DFT results

Formula; System; Functional; O 2p share of the extra electron's orbital in the relaxed anion [%]; Ge 4s share of the extra electron's orbital in the relaxed anion [%]; Ge 4p share of the extra electron's orbital in the relaxed anion [%]; F 2p share of the extra electron's orbital in the relaxed anion [%]
gaseous GeOF2; name: difluorooxogermanium; ωB97M-V//ωB97X-D3(BJ); 30; 29; 20; 14